DFT results

AsS (P63/mmc) / r2SCAN (remark: doubtful: it includes the strain energy of another functional's geometry) / ΔE relative to C2/c 557.4 meV atom⁻¹